DFT results

1. FeNiB (space group Fmmm): PBEsol lattice constant a 4.138 Å, lattice constant b 6.958 Å, lattice constant c 7.138 Å, density 8.101 g/cm³, mean distance to the nearest neighbour 2.107 Å, shortest distance between two atoms 2.069 Å
2. indium bismuthide (space group P4/nmm), (001) slab, t_film = 19.5 Å: PBE surface energy 0.2 J/m²